Q: What does r2SCAN give for Ru3Ni (No. 187)?
A: The elastic Debye temperature is 511.6 K.